tetragonal ZrO₂ (P42/nmc) with cation sites 6.25% occupied by Ge and O sites 3.12% vacant, uncompensated, relaxed lattice parameters and positions (zero stress), one Zr₃₀Ge₂O₆₂ SQS, no configurational averaging
functional: r2SCAN+rVV10
mean Born effective charge of Ge: 2.91 e
mean Born effective charge of Zr: 5.44 e
mean Born effective charge of O: -2.73 e

orthorhombic Pca2_1 Hf₀.₅Zr₀.₅O₂ doped with Ge on 3.12% of the cation sites, with uncompensated vacancies on 1.56% of the O sites, relaxed lattice parameters and positions (zero stress), one Zr₁₆Hf₁₅GeO₆₃ SQS, no configurational averaging
functional: r2SCAN+rVV10
mean Born effective charge of Ge: 3.02 e
mean Born effective charge of Hf: 5.26 e
mean Born effective charge of Zr: 5.32 e
mean Born effective charge of O: -2.65 e

Hf₀.₅Zr₀.₅O₂ with the monoclinic P21/c structure and 6.25% cationic substitution by Ge, in-plane cell vectors of the polar phase's (001) plane scaled by 0% biaxial strain, own orientation of lowest energy, one special quasi-random Hf₁₅Zr₁₅Ge₂O₆₄ cell
functional: r2SCAN+rVV10
mean Born effective charge of Ge: 4.44 e
mean Born effective charge of Hf: 5.15 e
mean Born effective charge of Zr: 5.25 e
mean Born effective charge of O: -2.58 e

ZrO₂:Ge,Ti (3.12 and 3.12 cat%, respectively) in the monoclinic P21/c phase, relaxed lattice parameters and positions (zero stress), one Zr₃₀GeTiO₆₄ SQS, no configurational averaging
functional: r2SCAN+rVV10
mean Born effective charge of Ge: 4.50 e
mean Born effective charge of Zr: 5.31 e
mean Born effective charge of Ti: 5.19 e
mean Born effective charge of O: -2.64 e

monoclinic (P21/c) HfO2 with Ge on 25% of the cation sites, stress-free, one quasi-random Hf24Ge8O64 cell
functional: r2SCAN+rVV10
remark: the monoclinic phase is strongly distorted
mean Born effective charge of Ge: 4.37 e
mean Born effective charge of Hf: 5.12 e
mean Born effective charge of O: -2.47 e

polar orthorhombic (Pca21) Hf0.25Zr0.75O2 with Ge on 6.25% of the cation sites, stress-free, one quasi-random Zr23Hf7Ge2O64 cell
functional: r2SCAN+rVV10
mean Born effective charge of Ge: 4.45 e
mean Born effective charge of Zr: 5.34 e
mean Born effective charge of Hf: 5.26 e
mean Born effective charge of O: -2.63 e

polar orthorhombic ZrO₂ with Ge substituting for 9.38% of the cations, relaxed lattice parameters and positions (zero stress), one Zr₂₉Ge₃O₆₄ SQS, no configurational averaging
functional: r2SCAN+rVV10
remark: the polar phase is strongly distorted
mean Born effective charge of Ge: 4.44 e
mean Born effective charge of Zr: 5.36 e
mean Born effective charge of O: -2.64 e

polar orthorhombic ZrO₂ with Ge substituting for 6.25% of the cations, (001) film, εxx = εyy = -1%, single SQS cell (Zr₃₀Ge₂O₆₄)
functional: r2SCAN+rVV10
mean Born effective charge of Ge: 4.47 e
mean Born effective charge of Zr: 5.36 e
mean Born effective charge of O: -2.65 e

polar orthorhombic (Pca21) ZrO2 with Ge on 6.25% of the cation sites and uncompensated vacancies on 1.56% of the O sites, stress-free, one quasi-random Zr30Ge2O63 cell
functional: r2SCAN+rVV10
mean Born effective charge of Ge: 3.63 e
mean Born effective charge of Zr: 5.37 e
mean Born effective charge of O: -2.67 e

tetragonal (P42/nmc) Hf₀.₂₅Zr₀.₇₅O₂ doped with 3.12 at.% Ge (cation basis), relaxed lattice parameters and positions (zero stress), one Zr₂₄Hf₇GeO₆₄ SQS, no configurational averaging
functional: r2SCAN+rVV10
mean Born effective charge of Ge: 3.86 e
mean Born effective charge of Zr: 5.41 e
mean Born effective charge of Hf: 5.36 e
mean Born effective charge of O: -2.68 e

tetragonal (P42/nmc) ZrO₂ with Ge on 12.5% of the cation sites, the dopants occupying adjacent cation planes in turn, normal to the c axis of the polar phase, Zr₂₈Ge₄O₆₄ cell at its equilibrium lattice parameters
functional: r2SCAN+rVV10
mean Born effective charge of Ge: 3.98 e
mean Born effective charge of Zr: 5.40 e
mean Born effective charge of O: -2.61 e

polar orthorhombic (Pca21) Hf₀.₅Zr₀.₅O₂ with Ge on 3.12% of the cation sites and Ti on 3.12% of the cation sites, relaxed lattice parameters and positions (zero stress), one Hf₁₅Zr₁₅GeTiO₆₄ SQS, no configurational averaging
functional: r2SCAN+rVV10
mean Born effective charge of Ge: 4.42 e
mean Born effective charge of Hf: 5.25 e
mean Born effective charge of Zr: 5.33 e
mean Born effective charge of Ti: 5.30 e
mean Born effective charge of O: -2.63 e